Calculated properties

Compound  Symmetry  Method  Result
AlGa4AgS8  P-42m  SevenNet-l3i5+D3(BJ) (machine-learned potential)  G_VRH 21.31 GPa; aggregate Young's modulus Y (VRH) 54.71 GPa; elastic constant C11 67.00 GPa; elastic constant C12 43.19 GPa; elastic constant C13 29.15 GPa; elastic constant C33 51.29 GPa
Ag2Pt3Pd3  C2/m  PET-MAD-S 1.6 (machine-learned potential)  G_VRH 51.77 GPa; aggregate Young's modulus Y (VRH) 141.4 GPa; highest Gamma-point phonon wavenumber of the calculated cell 217.3 1/cm; mixing enthalpy with respect to Cmmm Pd3Ag and Cmmm Pt3Ag -12.45 meV atom⁻¹; polycrystalline Poisson's ratio ν (Hill average) 0.365; isotropic aggregate VP 4.041 km s⁻¹
SnIn7Ni4  P-43m  MACE-MPA-0 (machine-learned potential)  G_VRH 35.94 GPa; aggregate Young's modulus Y (VRH) 92.27 GPa; highest Gamma-point phonon wavenumber of the calculated cell 178.1 1/cm; mixing enthalpy with respect to Fm-3m NiSn2 and Fm-3m NiIn2 -12.87 meV atom⁻¹; polycrystalline Poisson's ratio ν (Hill average) 0.283; isotropic aggregate VP 3.879 km s⁻¹
Ag2CuLu3O6  C2/m  PBEsol  G_VRH 34.61 GPa; aggregate Young's modulus Y (VRH) 95.14 GPa; highest Gamma-point phonon wavenumber of the calculated cell 638.4 1/cm; mixing enthalpy with respect to R-3m LuCuO2 and R-3m LuAgO2 13.30 meV atom⁻¹; polycrystalline Poisson's ratio ν (Hill average) 0.374; isotropic aggregate VP 4.559 km s⁻¹
YSbS3  P21/m  PET-OMAD-S (machine-learned potential)  G_VRH 30.95 GPa; aggregate Young's modulus Y (VRH) 79.63 GPa; polycrystalline Poisson's ratio ν (Hill average) 0.286; isotropic aggregate VP 4.754 km s⁻¹; vt (polycrystal) 2.601 km s⁻¹; Debye temperature (elastic) 306.9 K
AlK2H5  P4/mmm  SevenNet-0 (machine-learned potential)  G_VRH 10.73 GPa; aggregate Young's modulus Y (VRH) 26.50 GPa; elastic constant C11 30.06 GPa; elastic constant C12 3.05 GPa; elastic constant C13 8.57 GPa; elastic constant C33 59.44 GPa
PbSnBa2O6  C2/m  PBEsol  G_VRH 44.02 GPa; aggregate Young's modulus Y (VRH) 118.4 GPa; highest Gamma-point phonon wavenumber of the calculated cell 660.2 1/cm; polycrystalline Poisson's ratio ν (Hill average) 0.345; isotropic aggregate VP 4.888 km s⁻¹; vt (polycrystal) 2.376 km s⁻¹
Ga3Ca2  Immm  MACE-MPA-0 (machine-learned potential)  G_VRH 27.04 GPa; aggregate Young's modulus Y (VRH) 65.64 GPa; polycrystalline Poisson's ratio ν (Hill average) 0.214; isotropic aggregate VP 4.252 km s⁻¹; vt (polycrystal) 2.566 km s⁻¹; Debye temperature (elastic) 295.3 K
Cd6TeS4Se  Cm  SevenNet-0 (machine-learned potential)  G_VRH 12.69 GPa; aggregate Young's modulus Y (VRH) 34.81 GPa; highest Gamma-point phonon wavenumber of the calculated cell 249.7 1/cm; mixing enthalpy with respect to P31m Cd6S5Se and P31m Cd6Te5Se 8.736 meV atom⁻¹; polycrystalline Poisson's ratio ν (Hill average) 0.371; isotropic aggregate VP 3.542 km s⁻¹
Sr2MgZnN  P4/mmm  MACE-MPA-0 (machine-learned potential)  G_VRH 27.20 GPa; aggregate Young's modulus Y (VRH) 66.30 GPa; elastic constant C11 70.07 GPa; elastic constant C12 17.13 GPa; elastic constant C13 22.15 GPa; elastic constant C33 95.42 GPa
Ga2InAg3O6  C2/m  PBEsol  G_VRH 42.78 GPa; aggregate Young's modulus Y (VRH) 116.7 GPa; highest Gamma-point phonon wavenumber of the calculated cell 637.5 1/cm; mixing enthalpy with respect to R-3m AgInO2 and R-3m AgGaO2 13.01 meV atom⁻¹; polycrystalline Poisson's ratio ν (Hill average) 0.364; isotropic aggregate VP 5.233 km s⁻¹
Cd3ZnMg2Se6  P1  PET-OMat-S (machine-learned potential)  G_VRH 16.89 GPa; aggregate Young's modulus Y (VRH) 45.08 GPa; highest Gamma-point phonon wavenumber of the calculated cell 271.0 1/cm; mixing enthalpy with respect to Cmc21 MgZn2Se3 and Cmc21 MgCd2Se3 3.278 meV atom⁻¹; polycrystalline Poisson's ratio ν (Hill average) 0.334; isotropic aggregate VP 3.837 km s⁻¹
LiHfIrSi  F-43m  PET-MAD-S 1.6+D3(BJ) (machine-learned potential)  G_VRH 73.32 GPa; aggregate Young's modulus Y (VRH) 191.4 GPa; elastic constant C11 225.4 GPa; elastic constant C12 133.4 GPa; elastic constant C44 100.3 GPa; polycrystalline Poisson's ratio ν (Hill average) 0.306
GaMoHfC  P-3m1  PET-OMAD-S (machine-learned potential)  G_VRH 97.19 GPa; aggregate Young's modulus Y (VRH) 242.7 GPa; elastic constant C11 279.1 GPa; elastic constant C12 97.81 GPa; elastic constant C13 110.7 GPa; elastic constant C33 251.4 GPa
BiInNa2IBr5  P1  PET-OMat-S (machine-learned potential)  G_VRH 4.89 GPa; aggregate Young's modulus Y (VRH) 13.16 GPa; polycrystalline Poisson's ratio ν (Hill average) 0.347; isotropic aggregate VP 2.274 km s⁻¹; vt (polycrystal) 1.100 km s⁻¹; Debye temperature (elastic) 110.6 K
CuPt2Co  Pmmm  EAM (force field)  G_VRH 59.70 GPa; aggregate Young's modulus Y (VRH) 163.9 GPa; polycrystalline Poisson's ratio ν (Hill average) 0.373; isotropic aggregate VP 4.218 km s⁻¹; vt (polycrystal) 1.898 km s⁻¹; Debye temperature (elastic) 272.1 K
CdBa2SbO6  Fm-3m  SevenNet-0 (machine-learned potential)  G_VRH 46.89 GPa; aggregate Young's modulus Y (VRH) 122.0 GPa; elastic constant C11 165.0 GPa; elastic constant C12 71.09 GPa; elastic constant C44 46.84 GPa; polycrystalline Poisson's ratio ν (Hill average) 0.301
Ga4InP2Sb3  I-4m2  MACE-MPA-0 (machine-learned potential)  G_VRH 28.51 GPa; aggregate Young's modulus Y (VRH) 73.25 GPa; elastic constant C11 99.53 GPa; elastic constant C12 23.69 GPa; elastic constant C13 46.05 GPa; elastic constant C33 79.63 GPa
AgK2CsO2  I4/mmm  PET-OMat-S (machine-learned potential)  G_VRH 7.74 GPa; aggregate Young's modulus Y (VRH) 21.21 GPa; elastic constant C11 47.00 GPa; elastic constant C12 11.70 GPa; elastic constant C13 20.34 GPa; elastic constant C33 46.05 GPa
Al2V2Zr  P4/mbm  MACE-MPA-0 (machine-learned potential)  G_VRH 42.40 GPa; aggregate Young's modulus Y (VRH) 114.6 GPa; elastic constant C11 172.6 GPa; elastic constant C12 137.2 GPa; elastic constant C13 112.0 GPa; elastic constant C33 129.3 GPa
Ca6SeS4  C2/m  MACE-MPA-0+D3(BJ) (machine-learned potential)  G_VRH 34.42 GPa; aggregate Young's modulus Y (VRH) 83.67 GPa; highest Gamma-point phonon wavenumber of the calculated cell 243.7 1/cm; mixing enthalpy with respect to C2/m Ca6S5 and C2/m Ca6Se5 5.158 meV atom⁻¹; polycrystalline Poisson's ratio ν (Hill average) 0.215; isotropic aggregate VP 5.894 km s⁻¹
HgZnAg8Ca2  P-6m2  PET-MAD-S 1.6 (machine-learned potential)  G_VRH 25.72 GPa; aggregate Young's modulus Y (VRH) 68.29 GPa; elastic constant C11 96.81 GPa; elastic constant C12 45.22 GPa; elastic constant C13 48.84 GPa; elastic constant C33 117.6 GPa
CdPb4Se5  R-3m  GFN1-xTB (tight binding)  G_VRH 25.09 GPa; aggregate Young's modulus Y (VRH) 67.52 GPa; elastic constant C11 108.8 GPa; elastic constant C12 51.64 GPa; elastic constant C13 60.75 GPa; elastic constant C33 92.30 GPa
Ge3Sn3S2Se4  P-3m1  PBEsol  G_VRH 36.17 GPa; aggregate Young's modulus Y (VRH) 90.61 GPa; elastic constant C11 102.7 GPa; elastic constant C12 26.09 GPa; elastic constant C13 50.00 GPa; elastic constant C33 93.23 GPa